DFT results

crystal & space group & case & functional & remark & zinc-67 nuclear quadrupole coupling constant (NQCC) [MHz] \\
\hline
wurtzite ZnO & P63mc & Ag on Zn's site next to Li on Zn's site, charge 0, spin 1, about Cs symmetry, nucleus: Zn with 4 O at 1.92 to 2.01 Å, 3.34 Å from the atom with the most spin, mean of 2 alike & DD-PBE0 on HSE06 geometries & the sign means little, as η is near 1 & -13.2 \\